First-principles data

Q: What does DFT-r2SCAN give for an O atom (bonded to 1 In and 2 Ga; 3.02 Å from the defect) at interstitial H (charge -1; as H on metal; nearest metals Ga at 1.5 Å, In at 2.3 Å, Ga at 3.4 Å, Ga at 3.7 Å and Zn at 3.8 Å) in amorphous mixed oxide of indium, gallium and zinc in the atomic proportions 3:2:1 (remark: not checked against measurements; a learned potential made the glass; usually not the lowest form at this charge; includes a lasting rearrangement of the glass; without the cell's charged background, about 0.2 eV higher per unit of positive charge; with the core hole its sign may differ)?
A: The O 1s XPS binding energy shift (initial-state approximation) referenced to the mean of all O sites in the defect-free film is 0.01 eV and the change in the atom's initial-state O 1s binding energy on introducing the defect is -0.14 eV.

Task: estimate the DFT-r2SCAN result for an O atom (bonded to 3 In and 1 Zn; 3.51 Å from the defect) at interstitial H (charge +1; as a hydroxyl; nearest metals In at 2.5 Å, In at 2.6 Å, In at 2.7 Å, Ga at 2.7 Å and Zn at 3.0 Å) in amorphous mixed oxide of indium, gallium and zinc in the atomic proportions 5:1:6 (remark: not checked against measurements; a learned potential made the glass; without the cell's charged background, about 0.2 eV higher per unit of positive charge; with the core hole its sign may differ).
Answer: O 1s XPS binding energy shift (initial-state approximation) referenced to the mean of all O sites in the defect-free film 0.02 eV and change in the atom's initial-state O 1s binding energy on introducing the defect 0.18 eV

Q: What does DFT-r2SCAN give for an O atom (bonded to 4 Zn; 1.99 Å from the defect) at interstitial H (charge -1; as a hydroxyl; nearest metals Zn at 2.6 Å, Zn at 2.6 Å, In at 2.7 Å, In at 2.7 Å and Zn at 3.0 Å) in amorphous oxide of In and Zn in the atomic ratio 1:1 (remark: not checked against measurements; a learned potential made the glass; it may ionize in a larger cell; metals trap two of the electrons, and in HSE06 such forms are almost never as stable as charge +1; includes a lasting rearrangement of the glass; without the cell's charged background, about 0.2 eV higher per unit of positive charge; with the core hole its sign may differ)?
A: The O 1s XPS binding energy shift (initial-state approximation) referenced to the mean of all O sites in the defect-free film is 0.17 eV and the change in the atom's initial-state O 1s binding energy on introducing the defect is 0.11 eV.

Task: estimate the DFT-r2SCAN result for an O atom (bonded to 3 Ga; 2.02 Å from the defect) at an O vacancy (charge +2; the missing O was bonded to 3 Ga; nearest metals Ga at 1.7 Å, Ga at 2.1 Å, Ga at 2.2 Å, Ga at 2.5 Å and Ga at 3.3 Å) in amorphous oxide of In and Ga in the atomic ratio 1:5 (remark: not checked against measurements; a learned potential made the glass; without the cell's charged background, about 0.2 eV higher per unit of positive charge; with the core hole its sign may differ).
Answer: O 1s XPS binding energy shift (initial-state approximation) referenced to the mean of all O sites in the defect-free film -0.44 eV and change in the atom's initial-state O 1s binding energy on introducing the defect -0.52 eV